First-principles data

## trigonal Pt₉Al₂Ge (space group No. 164), constrained to the Ni₉Al₂Ge lattice
DFT (PBEsol) results
mean density of states in a window of roughly ±0.4 eV centred on E_F: 0.288 states/eV per atom

## cubic Mo₆PtAl (space group No. 200)
DFT (PBEsol) results
lattice parameter a: 4.943 Å
volumetric mass density: 10.97 g cm⁻³
mean distance to the closest neighbouring atom: 2.514 Å
shortest Al–X distance (X in the first shell): 2.754 Å
longest Al–neighbour distance in the first coordination sphere: 2.754 Å

## PdNiSi (space group F-43m)
DFT (PBE) results
mean atomic volume: 14.7 Å^3/atom

## cubic Na₄Br₃Cl (space group No. 221)
optB88-vdW results
m_e*: 0.34 m_0

## trigonal Ta₃VSe₈ (space group No. 156)
PBE+D3(BJ) results
magnetic moment per atom: 0.09 Bohr magnetons per atom

## cubic MgCdIn₄S₈ (space group No. 216)
DFT (PBE) results
formation energy per atom: -0.70 eV/atom

## orthorhombic Ga₅AlAs₆ (space group No. 21)
r²SCAN+D3(BJ) results
remark: doubtful: it includes the strain energy of another functional's geometry
formation energy per atom: -0.45 eV/atom

## trigonal Sn₃N₄ (space group No. 159)
DFT-LDA results
calculated energy gap: 0.26 eV
experiment: Sn3N4 (γ, spinel, Fd-3m): band gap = 1.55 eV

## Zr₂S₂SeTe, 2D slab, constrained to the Mo₂S₂SeTe lattice
RPBE results
mean density of states in a window of roughly ±0.2 eV centred on E_F: 0.765 states/eV per atom

## orthorhombic TiMo₂TaSe₈ (space group No. 25)
rVV10 results
mean density of states in a window of roughly ±0.4 eV centred on E_F: 0.569 states/eV per atom

## tetragonal Sr₂RuNbO₆ (space group No. 123), (001) plane strained biaxially by -3%
DFT (PBE) results
calculated energy gap: 0.00 eV

## trigonal Tl₂LiInCl₆ (space group No. 164), uniaxial [0001] strain of +2%
DFT (PBEsol) results
calculated minimum direct band gap: 3.419 eV